Computed values

* TiPt₆Si₄ [P-6m2, hexagonal]: r2SCAN+SOC volume per atom 15.0 Å³ per atom
* LiAcPH [P4/nmm, tetragonal]: HSE06 length of lattice vector a 4.128 angstrom, unit-cell edge length c 8.580 angstrom, ρ 6.041 g cm⁻³, mean distance to the closest neighbouring atom 2.575 angstrom
* Co₅Al₃ [Im-3m, cubic]: OFR2 electronic DOS in a window of about ±0.2 eV centered on the Fermi energy 0.659 states/eV per atom, spin polarization P close to the Fermi level -32.14 %, maximum local spin moment 1.887 μ_B
* Sr₃As₂ [P-3m1, trigonal]: r2SCAN (remark: doubtful: it relaxed to a cell whose proportions differ from the given one's by over 8%) average electron effective mass 0.66 m_e
* Ti₄Pt₄GeSi₃ [I-42m, tetragonal]: PET-OMAD-S (machine-learned potential) c44 84.64 GPa, Poisson's ratio (Hill) 0.327, polycrystalline P-wave velocity 5.268 km/s, transverse sound velocity v_t of the polycrystalline aggregate 2.670 km/s, Θ_D (elastic) 348.1 K
* BaIrPdO6 [P312], -2.4% biaxial strain in the (0001) plane, other dimensions held: PBEsol spin polarization P close to the Fermi level 3.67 %, maximum local spin moment 1.006 μ_B, E(ε) − E(0) 14.92 meV per atom, ⟨σ_∥⟩ (tension positive) -7.073 GPa
* LiCuZnSnS₂Se₂ [P1, triclinic]: ωB97X (remark: doubtful: the cell isn't fully relaxed) volume per atom 22.3 Å³ per atom
* CaLaAgSe3 [P21/m]: TASK calculated band gap 2.11 eV
* Ag₄SnIn [P4/mmm, tetragonal]: HSE06 (remark: without LO-TO splitting) highest phonon wavenumber at q = 0 (without LO–TO splitting) 139 cm⁻¹
* trigonal BaSi₂, -1.5% biaxial strain in the (11-20) plane: r2SCAN strain perpendicular to the (11-20) plane 0.784 %
* BaMg₂Ag₄ [I4/mmm, tetragonal]: HSE06 formation energy per atom -0.22 eV atom⁻¹
* TiAgZnSn [P4mm, tetragonal]: r2SCAN volume per atom 17.9 Å³ per atom